Calculated properties

When Ba2SmInSe5 (space group Cmc21) is calculated with optB86b-vdW (remark: 4f levels left out), the theoretical Eg is 0.98 eV.